| crystal | symmetry | system | theory | remark | result |
|---|---|---|---|---|---|
| alpha-Al2O3 | R-3c | Hf on Al's site next to Hf on Al's site, charge 0, spin 1, about Ci symmetry, nucleus: Al with 6 O at 1.77 to 2.03 Å, 3.32 Å from the atom with the most spin, mean of 2 alike | DD-PBE0 on HSE06 geometries | the ground state is unsure | quadrupole coupling eQVzz/h of ²⁷Al -8.05 MHz; net spin on the atom (in its Voronoi cell) 0.006 electrons |
| w-aluminum nitride | - | Sb on the N site, charge +1, spin 1/2, about C3v symmetry, nucleus: Al with 4 N at 1.88 to 1.89 Å, 4.56 Å from the atom with the most spin, mean of 6 alike | PBEsol on HSE06 geometries | - | quadrupole coupling eQVzz/h of ²⁷Al 0.90 MHz; net spin on the atom (in its Voronoi cell) 0.002 electrons |
| sinoite (disilicon dinitride oxide) | - | B on the Si site paired with Al on the Si site, charge +1, spin 3/2, about C1 symmetry, nucleus: Al with 1 O at 1.67 Å and 3 N at 1.79 to 1.90 Å, part of the defect, 1.89 Å from the atom with the most spin | PBEsol on HSE06 geometries | - | quadrupole coupling eQVzz/h of ²⁷Al -8.86 MHz; net spin on the atom (in its Voronoi cell) -0.001 electrons |
| monoclinic zirconium dioxide | - | Ga on the Zr site paired with Al on the Zr site, charge -1, spin 1/2, about C1 symmetry, nucleus: Al with 6 O at 1.88 to 2.04 Å, part of the defect, 1.94 Å from the atom with the most spin | PBEsol on HSE06 geometries | this charge is never the stable one | quadrupole coupling eQVzz/h of ²⁷Al 3.61 MHz; net spin on the atom (in its Voronoi cell) -0.007 electrons |
| HfSiO4 | I41/amd | Al on Si's site next to P on Si's site, charge -1, spin 1/2, about C1 symmetry, nucleus: Al with 4 O at 1.72 to 1.73 Å, part of the defect, 3.75 Å from the atom with the most spin | HSE | this charge is never the stable one | quadrupole coupling eQVzz/h of ²⁷Al -9.71 MHz; field-gradient asymmetry η 0.21; net spin on the atom (in its Voronoi cell) 0.000 electrons |
| 4H-silicon carbide | - | Be on the Si site paired with Al on the Si site, 4H polytype, charge -1, spin 1, on the hexagonal site of Si and the hexagonal site of Si, about C1 symmetry, nucleus: Al with 4 C at 1.96 to 2.01 Å, part of the defect, 3.63 Å from the atom with the most spin | r²SCAN on HSE06 geometries | the ground state is unsure | quadrupole coupling eQVzz/h of ²⁷Al 6.02 MHz; net spin on the atom (in its Voronoi cell) 0.030 electrons |
| baddeleyite-type hafnia | - | Sc on the Hf site paired with Al on the Hf site, charge -1, spin 1/2, about C1 symmetry, nucleus: Al with 6 O at 1.84 to 2.18 Å, part of the defect, 1.87 Å from the atom with the most spin | PBEsol on HSE06 geometries | this charge is never the stable one | quadrupole coupling eQVzz/h of ²⁷Al -4.53 MHz; net spin on the atom (in its Voronoi cell) -0.004 electrons |
| wurtzite gallium nitride | - | interstitial F paired with Al on the Ga site, charge 0, spin 1/2, about Cs symmetry, nucleus: Al with 1 F at 1.72 Å and 3 N at 1.87 to 1.88 Å, part of the defect, 3.11 Å from the atom with the most spin | DD-PBE0 on HSE06 geometries | this charge is never the stable one | quadrupole coupling eQVzz/h of ²⁷Al 17.8 MHz; net spin on the atom (in its Voronoi cell) -0.001 electrons |
| rutile tin dioxide | - | In on the Sn site paired with Al on the Sn site, charge -1, spin 1/2, about Cs symmetry, nucleus: Al with 6 O at 1.86 to 2.06 Å, part of the defect, 2.06 Å from the atom with the most spin | r²SCAN on HSE06 geometries | - | quadrupole coupling eQVzz/h of ²⁷Al -2.28 MHz; net spin on the atom (in its Voronoi cell) -0.009 electrons |